Simulation summary

According to B2GP-PLYP-D3(BJ)//ωB97X-D3(BJ), the fragmentation of an isolated MnH(CO) molecule into MnH⁻ and CO upon electron attachment (remark: not checked against measurements; spin-contaminated) has a thermodynamic energy threshold E_thr at 0 K of -0.26 eV.